{"compound": "GaIn3As4", "space_group": "#115", "system": "+1.5% biaxial strain in the (110) plane, other dimensions held", "method": "BEEF-vdW", "frequency of the lowest Γ-point optical mode (negative values denote imaginary frequencies) [cm⁻¹]": 42.63}